Simulation summary

formula, symmetry, method, volume [Å³/atom]
AsAlNSb, "P3m1, #156", PET-OMat-S (machine-learned potential), 21.4
SnTiF6, "Fm-3m, #225", SevenNet-0 (machine-learned potential), 19.9